Simulation summary

a-HfO2 slab with 6.7 surface OH per nm², Hf(NO3)4 adsorbed on a full inhibitor layer of (dimethylamino)trimethylsilane (bound by SiMe3(NMe2) + H* → SiC3H9* + C2H7N; 2.5 per nm²), less one molecule per cell,, 1.19 nm² cell, gas at 10 Pa by transition-state theory on HSE06-D3(BJ)//r2SCAN+rVV10 (remark: not checked against measurements; one patch of a glass that a learned potential made; with estimated vibrations) => log10 θ_mol,eq (fractional, non-reactive) at 250 °C 0.0
amorphous SiO2 with 4.1 OH per nm², reaction [C4H10O3P]* + Mo(PhEt)2 → [C4H10O3P]Mo(PhEt)* + PhEt (Mo(PhEt)2 = bis(ethylbenzene)molybdenum) at a full inhibitor layer of butylphosphonic acid (bound by BuPO3H2 + OH* → PC4H10O3* + H2O; 3.4 per nm²), less one molecule per cell,, 1.45 nm² cell, gas at 10 Pa by transition-state theory on HSE06-D3(BJ)//r2SCAN+rVV10 (remark: not checked against measurements; no saddle was found; one patch of a glass that a learned potential made; the products lie above the transition state; the slab has a lower form; with estimated vibrations) => log10 of the net rate per site in s⁻¹ at 150 °C, ignoring competing reactions -25.7, log10 of the net rate per site in s⁻¹ at 350 °C, ignoring competing reactions -16.1
W (110), bare, reaction [C4H9S]* + AlEt3 → Et* + [C4H9S]AlEt2 (AlEt3 = triethylaluminium) at a full inhibitor layer of butanethiol (bound by BuSH → C4H9S* + ½ H2; 6.1 per nm²), less one molecule per cell,, 1.48 nm² cell, gas at 10 Pa by transition-state theory on optB88-vdW//r2SCAN+rVV10 (remark: not checked against measurements; from a constrained structure, not a true saddle; its electronic state is in doubt; the reference layer relaxed to a lower form; the separated products may be too high; with estimated vibrations) => log10 of the net rate per site in s⁻¹ at 150 °C, ignoring competing reactions -15.4, log10 of the net rate per site in s⁻¹ at 250 °C, ignoring competing reactions -11.7, log10 of the net rate per site in s⁻¹ at 350 °C, ignoring competing reactions -9.9
Ru (0001), bare, reaction C8H17S* → C8H17* + S* at a full inhibitor layer of 1-octanethiol (bound by OctSH → C8H17S* + ½ H2; 5.7 per nm²), 1.57 nm² cell by RPBE//r2SCAN+rVV10 (remark: r2SCAN+rVV10 missed its lab check on layers' densities and losses) => activation energy barrier 0.85 eV
wurtzite CoO(0001) with 5.7 bridging OH per nm² (a model of cobalt's native oxide), tricarbonyl(trimethylenemethane)ruthenium adsorbed on a full inhibitor layer of aniline (bound by aniline + OH* → C6H6N* + H2O; 3.6 per nm²), less one molecule per cell,, 1.40 nm² cell by r2SCAN+rVV10 (remark: not checked against measurements) => molecular E_ads, negative for exothermic adsorption -0.69 eV
amorphous Al2O3 surface with an OH density of 7.2 nm⁻² and chemisorbed O-Mo(PhEt)(PhEt·H)* formed when Mo(PhEt)2 reacts at O-H* with H transferred to one ethylbenzene ligand, H2 adsorbed, 2.22 nm² cell, gas at 10 Pa by transition-state theory on optB88-vdW//r2SCAN+rVV10 (remark: not checked against measurements; one patch of a glass that a learned potential made; the slab has a lower form) => log10 θ_mol,eq (fractional, non-reactive) at 250 °C -7.3
bare Cu(111), reaction Si(OH)(OtBu)3 → C12H27O4Si* + H* (by O-H scission; Si(OH)(OtBu)3 = tris(tert-butoxy)(hydroxy)silane) at a full inhibitor layer of butanethiol (bound by BuSH → C4H9S* + ½ H2; 6.1 per nm²), less one molecule per cell,, 1.48 nm² cell, gas at 10 Pa by transition-state theory on optB88-vdW//r2SCAN+rVV10 (remark: not checked against measurements; a surface atom is drawn up, over an unknown barrier; from a constrained structure, not a true saddle; the inhibitors move aside, over an unknown barrier; with estimated vibrations) => k_B T² d ln k/dT for the reaction from the adsorbed state at 250 °C 2.66 eV, log10 of the rate constant from the adsorbed state in s⁻¹ at 250 °C -11.6, log10 of the fraction of impinging molecules that react at 250 °C -23.7
bare (100) face of TiN, reaction Ru(tmm)(CO)3 → Ru(tmm)(CO)2* + CO* (Ru(tmm)(CO)3 = tricarbonyl(trimethylenemethane)ruthenium) at a full inhibitor layer of benzoic acid (bound by PhCOOH → C7H5O2* + ½ H2; 5.6 per nm²), 1.78 nm² cell by optB88-vdW//r2SCAN+rVV10 (remark: not checked against measurements; a surface atom is drawn up, over an unknown barrier; from a constrained structure, not a true saddle) => transition-state energy relative to the separated reactants 6.47 eV, ΔE‡ (from the adsorbed state) 6.99 eV, change in transition-state energy due to the inhibitor (inhibited − uninhibited, most favorable site on each) 7.04 eV
β-Si3N4(0001) with 6.0 OH and 6.0 NH per nm², (benzene)(1,3-cyclohexadiene)ruthenium adsorbed, 1.50 nm² cell by transition-state theory on r2SCAN+rVV10 (remark: not checked against measurements; the slab has a lower form) => molecular desorption activation energy from the local Arrhenius slope at 250 °C 0.65 eV, log10 of the prefactor of molecular desorption in s⁻¹ at 250 °C 18.1, log10(k_des/s⁻¹) for molecular desorption at 150 °C 10.3, log10(k_des/s⁻¹) for molecular desorption at 250 °C 11.8, log10(k_des/s⁻¹) for molecular desorption at 350 °C 12.8
Si(100)-(2×1), with one OH and one H on each dimer, and every OH on the same side of the row, reaction O-H* + MoOCl4 → O-MoOCl3* + HCl, 1.18 nm² cell by r2SCAN+rVV10 (remark: other bonds change too) => d_TS(H–Cl) of the bond formed in the reaction 1.52 angstrom, d_TS(Mo–O) of the bond formed in the reaction 2.00 angstrom, O–H separation at the saddle point for the bond that breaks 1.23 angstrom, Mo–Cl separation at the saddle point for the bond that breaks 3.12 angstrom, lower bound on the magnitude of the imaginary vibrational frequency at the transition state 402 cm^-1, ΔZPE‡ relative to the separated reactants -0.09 eV
Mo (110), bare, reaction MoO2Cl2 → MoO2Cl* + Cl* at a full inhibitor layer of (dimethylamino)dimethyl(3,3,3-trifluoropropyl)silane (bound by SiMe2(C2H4CF3)(NMe2) → SiC7H15NF3* + ½ H2; 2.0 per nm²), less one molecule per cell,, 1.54 nm² cell, gas at 10 Pa by transition-state theory on rev-vdW-DF2//r2SCAN+rVV10 (remark: not checked against measurements; with estimated vibrations) => log10 of the forward turnover frequency in s⁻¹ at 400 °C, neglecting the reverse reaction 4.2